Task: estimate the r²SCAN+rVV10 with HSE06 band edges result for tetragonal CaMoO4(001) with a rhombohedral Sb(0001) overlayer (remark: this method failed a lab check: a barrier's change between two metals on one substrate).
Answer: barrier height ΦBn 0.850 eV and barrier height ΦBp 3.97 eV

Task: estimate the r²SCAN+rVV10 with HSE06 band edges result for cubic RbI(110) with a monoclinic CuAl(11-2) overlayer, fit 3 (remark: this method failed a lab check: a barrier's change between two metals on one substrate).
Answer: barrier height ΦBn 1.74 eV and barrier height ΦBp 2.87 eV